Calculations on an ordered monolayer of the thiol C12H23F3S (R-SH → RS* + H*, R = 12,12,12-trifluorododecyl, H* on a surface anion) on bare wurtzite ZnO(10-10) (2.39 molecules per nm², 2 per cell) with BEEF-vdW on rev-vdW-DF2 geometries (remark: not checked against measurements) yield a grafting energy per molecule from the vapour onto the ungrafted surface (favourable when negative) of -2.57 eV.
Calculations on the reaction HF(g) → F(surface) + 1/2 H2(g) on F-covered Au(100) at a coverage of 3.0 F atoms/nm², starting from the clean surface (surface unit cell of 1.34 nm²) with RPBE//r2SCAN+rVV10 (remark: r2SCAN+rVV10 missed its lab check) yield a mean energy of reaction for building up this coverage from zero of 1.02 eV.